{"formula": "SiSe2", "sg": "C2/c", "case": "phosphorus incorporated on the selenium sublattice, 1 in 24", "expt.": "undoped SiSe2 (phase not stated): band gap 2.4 eV", "xc": "rev-vdW-DF2", "calculated widest gap near the Fermi level [eV]": 0.940, "calculated gap between filled and empty levels [eV]": 0.248}